Computed values

crystal & system & method & remark & result \\
\hline
aminated (001) facet of monoclinic HfO2 with bridge sites occupied by NH2 at 3.8 groups/nm² and OH at 3.8 groups/nm² & reaction MoO2Cl2 → MoO2Cl* + Cl*, surface cell area 1.06 nm², p = 10 Pa & transition-state theory on rev-vdW-DF2//r²SCAN+rVV10 & this method missed its lab check on sticking probabilities; a lower path may exist; the slab has a lower form & log k (base 10, k in s⁻¹) for the surface reaction from the adsorbed state at 250 °C 6.0 \\
pristine Ru(0001) & reaction [C2H5O]* + RuCp2 → C5H5* + [C2H5O]Ru(C5H5) (RuCp2 = bis(cyclopentadienyl)ruthenium) at a full inhibitor layer of ethanol (bound by EtOH → C2H5O* + ½ H2; 5.7 per nm²), less one molecule per cell,, surface cell area 1.57 nm², p = 10 Pa & transition-state theory on rev-vdW-DF2//r²SCAN+rVV10 & not checked against measurements; a lower path may exist; an inhibitor lifts off the surface, over an unknown barrier; from a constrained structure, not a true saddle; the separated products may be too high; with estimated vibrations & log10 of the site-normalised net rate (s⁻¹) at 150 °C, parallel reactions not considered -16.9; log10 of the site-normalised net rate (s⁻¹) at 250 °C, parallel reactions not considered -13.7; log10 of the site-normalised net rate (s⁻¹) at 350 °C, parallel reactions not considered -11.5 \\
pristine TiN(100) & trimethylindium adsorbed on a full inhibitor layer of butanethiol (bound by BuSH → C4H9S* + ½ H2; 5.6 per nm²), 1.78 nm² periodic slab model & transition-state theory on optB88-vdW//r²SCAN+rVV10 & not checked against measurements; its electronic state is in doubt; the reference layer relaxed to a lower form; with estimated vibrations & log10(k_des/s⁻¹) for molecular desorption at 150 °C 11.8; log10(k_des/s⁻¹) for molecular desorption at 250 °C 12.7 \\
pristine W(110) & reaction MoCl5 → MoCl4* + Cl* at a full inhibitor layer of acetone (bound by acetone → C3H5O* + ½ H2; 4.7 per nm²), 1.48 nm² periodic slab model & r²SCAN+rVV10 & not checked against measurements; an unconfirmed saddle; the adsorbed precursor is ionized, so this holds only at about one per cell; the inhibitors move aside, over an unknown barrier & reaction barrier from the adsorbed state 0.54 eV \\
NH2-covered SiO2(101) in the α-cristobalite phase with an areal density of 4.9 NH2/nm² & reaction Ru(tmm)(CO)3 → Ru(tmm)(CO)2* + CO (Ru(tmm)(CO)3 = tricarbonyl(trimethylenemethane)ruthenium), surface cell area 1.63 nm², p = 10 Pa & transition-state theory on optB88-vdW//r²SCAN+rVV10 & r2SCAN+rVV10 missed its lab check on sticking probabilities; a lower path may exist; the slab has a lower form; the surface is metastable, as it has a lower form & activation energy of the reaction from the adsorbed state, from the local Arrhenius slope at 250 °C 1.46 eV; log k (base 10, k in s⁻¹) for the surface reaction from the adsorbed state at 250 °C -1.0; log10 of the backward rate constant (s⁻¹) at 250 °C 6.3; log10 of the reactive sticking coefficient at 250 °C -12.4 \\
bare Cu(110) & reaction C5H14NSi* → CH2* + C4H12NSi* at a full inhibitor layer of (dimethylamino)trimethylsilane (bound by SiMe3(NMe2) → SiC5H14N* + ½ H2; 1.9 per nm²), 1.08 nm² cell & r²SCAN+rVV10 & the saddle may be that of another motion & Bader partial charge on the reacting Si atom in the transition-state structure 2.12 e; Bader partial charge on the reacting C atom in the transition-state structure -0.56 e; Bader partial charge on the reacting N atom in the transition-state structure -1.39 e \\